First-principles data

| crystal | space group | functional | ΔH_f [eV atom⁻¹] |
|---|---|---|---|
| Ti2Mo6Al | P-3m1 | r2SCAN | -0.1 |
| Ca2PdAu | P4/mmm | r2SCAN | -0.8 |
| ScPtGa2 | Cmcm | r2SCAN | -1.0 |
| LaIr | I41md | r2SCAN | -0.4 |